{"formula": "BaMoxNb1−xO3 (x = 0.5)", "sg": "Pm-3m", "case": "randomly mixed alloy", "xc": "r2SCAN+U", "energy of formation [eV/atom]": -3.00}
{"formula": "BaxPb1−xTiO3 (x = 0.238)", "sg": "P4mm", "case": "randomly mixed alloy", "xc": "r²SCAN", "energy of formation [eV/atom]": -2.75}
{"formula": "tetragonal VNb2O6", "sg": "P4_2/mnm", "xc": "r²SCAN", "energy of formation [eV/atom]": -2.82}
{"formula": "rhombohedral VMg3Cl8", "sg": "R-3m", "xc": "r2SCAN+U+rVV10", "energy of formation [eV/atom]": -2.02}
{"formula": "alpha-Cu2P2O7", "sg": "C2/c", "xc": "r²SCAN", "energy of formation [eV/atom]": -1.81}
{"formula": "LaSb0.489P0.511", "sg": "Fm-3m", "case": "random alloy", "xc": "r2SCAN+rVV10", "energy of formation [eV/atom]": -1.63}
{"formula": "orthorhombic tungsten(VI) oxide", "sg": "Pbcm", "xc": "r²SCAN", "energy of formation [eV/atom]": -2.31, "lab value": "WO3 (P21/c): formation enthalpy = -195.2 kcal/mol"}
{"formula": "Zr3.75Ti1.25Si3", "sg": "P6_3/mcm", "case": "randomly mixed alloy", "xc": "r²SCAN", "energy of formation [eV/atom]": -0.82}
{"formula": "monoclinic PdAgBr4", "sg": "C2/c", "xc": "r2SCAN+rVV10", "energy of formation [eV/atom]": -0.36}
{"formula": "monoclinic Al2GaP3", "sg": "Cc", "xc": "r²SCAN", "energy of formation [eV/atom]": -0.67}
{"formula": "orthorhombic BiSbO3", "sg": "Pnnm", "xc": "r2SCAN+rVV10", "energy of formation [eV/atom]": -1.35}
{"formula": "Sc3AsS2", "sg": "P-3m1", "xc": "r²SCAN", "energy of formation [eV/atom]": -1.95}
{"formula": "orthorhombic BiHf", "sg": "Pmmn", "xc": "r2SCAN+rVV10", "energy of formation [eV/atom]": -0.26}
{"formula": "Mg2Ge0.114Si0.886", "sg": "Fm-3m", "case": "randomly mixed alloy", "xc": "r²SCAN", "energy of formation [eV/atom]": -0.22}
{"formula": "monoclinic TiScTe4", "sg": "P2/m", "xc": "r2SCAN+rVV10", "energy of formation [eV/atom]": -0.96}
{"formula": "(AlxRh1−x)2O3 (x = 0.25)", "sg": "R-3c", "case": "randomly mixed alloy", "xc": "r²SCAN", "energy of formation [eV/atom]": -1.46}
{"formula": "LaVxY1−xO3 (x = 0.125)", "sg": "Pnma", "case": "randomly mixed alloy", "xc": "r2SCAN+U", "energy of formation [eV/atom]": -3.76}
{"formula": "CaGeN2", "sg": "I-42d", "xc": "r²SCAN", "energy of formation [eV/atom]": -0.80}
{"formula": "YV0.75P0.25O4", "sg": "I41/amd", "case": "random alloy", "xc": "r²SCAN", "energy of formation [eV/atom]": -3.29}
{"formula": "stibnite Sb2S3", "sg": "Pnma", "xc": "r2SCAN+rVV10", "energy of formation [eV/atom]": -0.32, "lab value": "formation enthalpy = -36 kcal/mol, or -0.312 eV/atom (298 K)"}
{"formula": "Zr3SiO8", "sg": "I-42m", "xc": "r²SCAN", "energy of formation [eV/atom]": -3.54}
{"formula": "Zn2V0.5P1.5O7", "sg": "C2/m", "case": "randomly mixed alloy", "xc": "r²SCAN", "remark": "The cell didn't keep the structure that is given, since its atoms lie 0.31 Å (rms) from their sites, so its values are those of a distorted form", "energy of formation [eV/atom]": -2.20}
{"formula": "W0.85Hf0.15Se2", "sg": "P63/mmc", "case": "random alloy", "xc": "r2SCAN+rVV10", "energy of formation [eV/atom]": -0.68}
{"formula": "tetragonal MnCaC", "sg": "P4/nmm", "xc": "r2SCAN+rVV10", "energy of formation [eV/atom]": -0.12}
{"formula": "HgxCd1−xTe (x = 0.743)", "sg": "F-43m", "case": "randomly mixed alloy", "xc": "r2SCAN+rVV10", "energy of formation [eV/atom]": -0.25}
{"formula": "orthorhombic perovskite barium zirconium sulfide", "xc": "r2SCAN+rVV10", "energy of formation [eV/atom]": -2.16}
{"formula": "tetragonal Cr4KO8", "sg": "I4/m", "xc": "r²SCAN", "energy of formation [eV/atom]": -2.27}
{"formula": "rhombohedral Cd3GeCl8", "sg": "R-3m", "xc": "r2SCAN+rVV10", "energy of formation [eV/atom]": -1.29}
{"formula": "(InxLu1−x)2O3 (x = 0.25)", "sg": "Ia-3", "case": "randomly mixed alloy", "xc": "r²SCAN", "energy of formation [eV/atom]": -3.34}
{"formula": "ScSi0.5Ga0.5", "sg": "Cmcm", "case": "random alloy", "xc": "r²SCAN", "energy of formation [eV/atom]": -0.78}
{"formula": "orthorhombic BaS6", "sg": "Pbca", "xc": "r2SCAN+rVV10", "energy of formation [eV/atom]": -0.66}
{"formula": "triclinic C12H9Ag3As2N2O12", "sg": "P-1", "xc": "r2SCAN+rVV10", "energy of formation [eV/atom]": -0.37}